Computed values

| formula | space group | case | method | remark | result |
|---|---|---|---|---|---|
| M-phase (P21/c) ZrO2 (101) film with 7 layers of metal ions and vacuum on both sides | - | before adsorption | r2SCAN+rVV10 | not checked against measurements | mean bond length in cation plane 1 from each surface, averaged over both sides 2.037 Å; mean bond length in cation plane 2 from each surface, averaged over both sides 2.123 Å; mean bond length in cation plane 3 from each surface, averaged over both sides 2.140 Å; mean bond length in cation plane 4 from each surface, averaged over both sides 2.141 Å |
| Ta(CH3O)(NH)* → Ta(NH)* + CH3O* on the N-terminated ε-TaN(10-11) surface | - | - | harmonic transition-state theory on RPBE//rev-vdW-DF2 | - | log10 of the forward rate constant in s⁻¹ at 200 °C -1.3; log10 of the forward rate constant in s⁻¹ at 300 °C 1.1; log10 of the forward rate constant in s⁻¹ at 400 °C 2.7; 300 °C reverse rate constant per site at unit coverages, log10(k/s⁻¹) 8.4 |
| amorphous InGaZnO4 (cooled at 3 K/ps) | - | Zn atom (neighbours O at 1.86, 1.87 and 2.05 Å; nearest metal Ga at 2.89 Å; 2.34 Å from the defect) at an O vacancy (charge +1; the missing O was bonded to 1 In, 1 Ga and 2 Zn; nearest metals In at 1.7 Å, Ga at 2.0 Å, Zn at 2.3 Å, Zn at 2.6 Å and Ga at 3.5 Å) | HSE06 on r2SCAN geometries | not checked against measurements; a learned potential made the glass; the isotropic part lacks core polarization; this form is never the stable one in HSE06 | A_iso(⁶⁷Zn) -1.2 MHz; ⁶⁷Zn hyperfine tensor eigenvalue closest to zero 0.9 MHz; principal value of A(⁶⁷Zn) with the second-largest magnitude -1.8 MHz; principal ⁶⁷Zn HFCC (largest in magnitude) -2.6 MHz |
| α-quartz SiO2 | P3221, trigonal | As_Si–C_O, charge 0, spin 1/2, about C1 symmetry, nucleus: O with 1 Si at 1.61 Å and 1 As at 1.80 Å, 2.74 Å from the atom with the most spin | DD-PBE0 on HSE06 geometries | - | isotropic part of the ¹⁷O hyperfine tensor -15.2 MHz; ¹⁷O dipolar hyperfine coupling T (A∥ = a_iso + 2T) -4.97 MHz; ¹⁷O NQCC -6.28 MHz; net spin within the atom's Voronoi cell 0.027 electrons |
| Ag at the Σ5 (001) twist boundary in face-centred cubic Rh | - | one impurity atom per 0.72 nm² | r2SCAN | not checked against measurements | E(solute at its most stable site on either fracture surface) − E(solute on a substitutional site in bulk Rh) -1.36 eV |
| hexagonal Ru | P63/mmc, hexagonal | V_Ru (q = 0) | r2SCAN+rVV10 on rescaled r2SCAN geometries | not checked against measurements | defect formation enthalpy ΔH_f 2.97 eV |
| baddeleyite-type HfO2 | - | Pd_Hf, net spin moment: 1 μB for charge -1, 0 μB for charge -2, metastable defect configuration for charge -2 | HISS | a lower electronic state was found; the host also self-traps holes; such values missed their lab check | E_em^vert (h⁺ capture, initial q = -2) 2.65 eV; vertical absorption energy for exciting a valence band electron to the defect at charge -1 5.01 eV |
| diamond cubic Si | Fd-3m | interstitial Ge, net spin 1 μB at charge +1 and 0 μB at charge 0, in a metastable form at charge 0 | HISS | one charge is never the lowest (negative U); this method missed its lab check | trap level E_t − E_v (+1/0) 1.02 eV; trap depth E_c − E_t (+1/0) 0.40 eV |
| non-crystalline Al2O3 with 7.2 surface OH groups per square nanometer | - | MoCl5 adsorbed, 1.11 nm² supercell | rev-vdW-DF2//r2SCAN+rVV10 | not checked against measurements; includes a rearrangement of the surface; one patch of a glass that a learned potential made; the reference surface relaxed to a lower form; the slab has a lower form | molecular adsorption energy (negative if bound) -1.67 eV |
| CH3CH2OH* → CH3CH2O* + H* on Mo(110) precovered with 10.7 F/nm² | - | surface cell area 1.12 nm² | harmonic transition-state theory on rev-vdW-DF2 | this method missed its lab check on clean surfaces' barriers; the layer has a lower arrangement that the search missed; the barrier may be too high, as the path starts above the reactants' lowest state | log10 of the forward rate constant in s⁻¹ at 200 °C 6.5; log10 of the forward rate constant in s⁻¹ at 300 °C 7.7; log10 of the forward rate constant in s⁻¹ at 400 °C 8.6; 300 °C reverse rate constant per site at unit coverages, log10(k/s⁻¹) -2.3 |
| M-phase (P21/c) Hf0.5Zr0.5O2 (110) film with 6 layers of metal ions and vacuum on both sides | - | alternating Hf/Zr atomic layers, clean surfaces | r2SCAN+rVV10 | the same calculation in HSE06 missed its lab check; the k-mesh can miss a band edge | ionisation potential from the bulk valence band maximum averaged over the two faces 6.12 eV |
| an isolated pair of neutral N and S atoms | - | lowest electronic state found, relative to the separate atoms | scalar-relativistic MP2 | not checked against measurements | E_int at R = 0.1 Å 8464.4 eV; E_int at R = 0.125 Å 5951.1 eV; E_int at R = 0.15 Å 4408.5 eV; E_int at R = 0.2 Å 2664.4 eV; E_int at R = 0.25 Å 1715.6 eV; E_int at R = 0.3 Å 1143.3 eV |
| amorphous multicomponent oxide with In, Ga and Zn cations in a mole ratio of 4:2:3 | - | O atom (bonded to 1 In and 3 Zn; 3.49 Å from the defect) at interstitial H (charge +1; as a hydroxyl; nearest metals Ga at 2.3 Å, Zn at 2.4 Å, Ga at 2.8 Å, In at 3.1 Å and Zn at 3.2 Å) | r2SCAN | not checked against measurements; a learned potential made the glass; without the cell's charged background, about 0.2 eV higher per unit of positive charge; with the core hole its sign may differ | O 1s binding energy shift without final-state effects, relative to the O average in the defect-free film 0.44 eV; initial-state O 1s core-level binding energy shift relative to the same atom in the defect-free structure -0.03 eV |
| cubic GaAs | F-43m, cubic | As-site O at the (111) ESF, net charge +1, measured from its energy in the bulk on whichever side of the polar fault is lower in energy | HSE06 on r2SCAN geometries (VASP) | not checked against measurements; uncertain by about 0.005 eV from the potential step across the fault | relative energy of the site with local cubic stacking 1.2 Å from the fault midplane on the cation-face side 0.018 eV; relative energy of the site in a hexagonally stacked layer 2.0 Å from the fault centre towards the anion-terminated face -0.056 eV |
| bare W(110) | - | ordered monolayer of the carboxylic acid C13H10O2 (R-COOH → RCOO* + ½ H2, R = biphenyl-4-yl), 3.54 molecules per nm², 1 per cell | optB88-vdW on rev-vdW-DF2 geometries | not checked against measurements; noisy by about 0.05 eV | work function of the bare surface 5.05 eV |
| OH + bare rutile SnO2(110) system | - | molecular adsorption, coverage 0.78 nm⁻² | r2SCAN+rVV10 | not checked against measurements; depends on the slab's thickness | binding energy to the surface (negative if bound) -1.72 eV |